DFT results

Compound	Space group	Case	Theory	Remark	Result
second transition state in the aqueous cleavage of the Sb-O bond of Sb(OH)2-OSb(OH)2 (a cluster model of the native oxide of a III-V compound of Sb) by HCl	-	3 further explicit waters, etchant at 1 mol/L, its parts already together, associative path; at this point: H transfer	B3LYP-D4/C-PCM	-	length of the Sb–O bond to the leaving group 2.142 Å; imag. freq. (abs. value) 581 cm⁻¹
the gas-phase dissociation SiH2(OMe)2 → SiH2(OMe) + OCH3	-	-	CCSD(T)//ωB97X-D3(BJ)	not checked against measurements	bond dissociation energy at 0 K 5.11 eV
ionizing collision of an electron with a free VOCl2 molecule producing VCl2 + O⁺ + 2e	-	-	r2SCAN-D4//ωB97X-D3(BJ)	not checked against measurements	thermochemical onset at 0 K 19.93 eV
amorphous InGaZnO4 (cooled at 270 K/ps)	-	O atom (bonded to 2 In and 1 Ga; 3.26 Å from the defect) at an O vacancy holding one H (charge +1; as H on metal; the missing O was bonded to 2 In and 2 Zn; nearest metals Zn at 1.7 Å, Zn at 2.0 Å, In at 2.1 Å, In at 3.0 Å and In at 3.5 Å)	r²SCAN	not checked against measurements; a learned potential made the glass; without the cell's charged background, about 0.2 eV higher per unit of positive charge; with the core hole its sign may differ	initial-state ΔBE(O 1s) vs. the O mean in the defect-free film -0.63 eV; initial-state O 1s core-level shift (CLS) from the same atom's binding energy in the pristine structure 0.17 eV
amorphous SiO2 with 4.1 OH/nm²	-	reaction O-[C3H9Si]* + Hf(OtBu)4 → O-Hf(OtBu)3* + [C3H9Si]OtBu (Hf(OtBu)4 = tetrakis(tert-butoxo)hafnium) at a full inhibitor layer of (dimethylamino)trimethylsilane (bound by SiMe3(NMe2) + H* → SiC3H9* + C2H7N; 2.8 per nm²), less one molecule per cell,, A = 1.45 nm², P = 10 Pa	transition-state theory on optB88-vdW//r2SCAN+rVV10	not checked against measurements; one patch of a glass that a learned potential made; the slab has a lower form; with estimated vibrations	log10 of the net rate per site in s⁻¹ at 150 °C, ignoring competing reactions -27.3; log10 of the net rate per site in s⁻¹ at 250 °C, ignoring competing reactions -23.3; log10 of the net rate per site in s⁻¹ at 350 °C, ignoring competing reactions -20.6
layered hexagonal GaN co-doped with 33.3 cat% Zn and 16.7 cat% Ta, held flat	-	cell and ions relaxed to zero stress, single Ga24Zn16Ta8N48 SQS cell	r2SCAN+rVV10	not checked against measurements	lattice constant a 3.381 Å; unit-cell parameter c 4.674 Å
Ru on free-standing pristine graphene under +4% biaxial strain (tensile)	-	-	rev-vdW-DF2 on r2SCAN+rVV10 geometries	not checked against measurements; assumes that the spin changes freely	permeation barrier across the sheet, referenced to the landing site 6.26 eV
Hf5Sn4	P63/mcm, hexagonal	at the r2SCAN equilibrium geometry	HSE06	-	product of bulk resistivity and electron mean free path for current along a, with constant mean free path 30.5 ×10⁻¹⁶ Ω m²; product of bulk resistivity and electron mean free path for current along c, with constant mean free path 14.8 ×10⁻¹⁶ Ω m²; resistivity-mean free path product ρλ in the constant-λ approximation (from the orientationally averaged conductivity) 22.5 ×10⁻¹⁶ Ω m²
oxygen vacancy in Pt(111)/amorphous Al2O3/Pt(111) capacitor stack	-	distance to the outermost electrode plane 5.6 Å, interface 1, in am-Al2O3, coordination 4 Al, sheet density 9.9×10¹³ cm⁻²	r²SCAN	one site in one model; the defect moves or rebonds away from this site; only metastable here; includes a wider rearrangement of the stack; a lone defect's would differ; not checked against measurements	E^f at EF of the metal electrode, vs. O2 molecules 2.34 eV; E_scav(O), this site → interstitial in the electrode interior (negative = exothermic) 3.22 eV; ΔE_seg of O from this site to the nearer interface (negative = favourable) 1.35 eV
lone Ca adatom on a suspended 1H-MoS2 sheet, one layer thick, with a 21.8° tilt boundary of pentagons and heptagons with S-S bonds	-	-	RPBE on r2SCAN+rVV10 geometries	not checked against measurements	permeation barrier across the sheet, referenced to the landing site 3.08 eV
amorphous Al2O3 with 7.2 F per nm², with adsorbed NO	-	coverage 0.90 × 10¹⁴ cm⁻², molecular state	r2SCAN+rVV10	one small patch, and a learned potential made the glass; the surface is metastable, as it has a lower form	Bader charge on the adsorbate (net, positive for electron loss) 0.00 e; change in vacuum level on adsorption -0.39 eV; absolute value of the Hirshfeld magnetic moment on the adsorbate 0.93 μB
AlMe3 adsorbed on fluorinated monoclinic HfO2(-111), with 18.3 F per nm²	-	coverage 0.76 × 10¹⁴ cm⁻², molecular state	r2SCAN+rVV10	partly dissociated, with a bond stretched by over 18%; the surface is metastable, as it has a lower form; at best metastable, as a reacted form is lower in r2SCAN+rVV10; a bond of the surface opens	Bader charge on the adsorbate (net, positive for electron loss) 0.35 e; change in vacuum level on adsorption -0.55 eV
pristine TiN(100)	-	octylphosphonic acid adsorbed, A = 1.78 nm², P = 10 Pa	transition-state theory on optB88-vdW//r2SCAN+rVV10	not checked against measurements; crowded by its periodic images; the adsorbed molecule has all but reacted	log10 of the equilibrium site occupancy (fraction of sites) by the intact molecule at 250 °C, neglecting reactions -0.1
the reaction Si2* → 2 Si* on Ni-terminated δ-Ni2Si(100) (axes b < a < c)	-	-	harmonic transition-state theory on rev-vdW-DF2	this method missed its lab check on barriers; the surface itself rearranges; the saddle has no imaginary mode on a rigid slab	log10(k_rev/s⁻¹) at 300 °C, per site at unit coverages 10.6
tantalum (Ta)	Im-3m, cubic	Al randomly substituted for Ta, mean over directions with stationary atoms, 6.0 defects for every 100 sites of the host lattice	PBEsol + Kubo-Greenwood	not checked against measurements	residual (zero-temperature) resistivity 30.4 micro-ohm cm; residual electrical resistivity normalized by defect concentration 5.1 μΩ cm per % of sites
AlN(10-10), with one NH2 on each top Al and one H on each top N, after replacing 1.1 NH2 per nm² by F	-	lateral cell area of 0.93 nm²	HSE06//r2SCAN+rVV10	-	shift of the vacuum level from the unmodified surface, relative to the potential deep in the slab 0.28 eV